First-principles data

Crystal & Space group & Case & Method & Mean lattice thermal conductivity in HSE06 at 300 K [W/(m K)] & Lattice thermal conductivity in its worst direction at 300 K by the Boltzmann equation in HSE06 [W/(m K)] & Ratio of the best direction's lattice thermal conductivity to the worst's at 300 K by the Boltzmann equation in HSE06 & Mean width of the phonons, as a share of their frequency, at 300 K by the Boltzmann equation in HSE06 [%] & Share of the lattice thermal conductivity that is tunnelling between modes at 300 K by the Boltzmann equation in HSE06 [%] \\
\hline
tetragonal SiSe$_{2}$ & I$\bar{4}$2d, no. 122 & temperature: 300 & Boltzmann equation in the hybrid HSE06 & 6.8 & 6.47 & 1.14 & 0.67 & 1.35 \\